Calculated properties

According to DFT-r2SCAN, Nb1 Se4 Ti2 in C2/m, #12 has a magnetization M of 0.00 μB/atom.
At the r²SCAN+U level, Na3Y2MoO6 in C2/m shows a magnetization M of 0.00 μB/atom.
According to DFT-r2SCAN, Na1 Np1 S2 in I41/amd, #141 has a magnetization M of 1.00 μB/atom.
At the DFT-r2SCAN level, Al1 Co2 Sn3 Y2 in Cm, #8 shows a magnetization M of 0.00 μB/atom.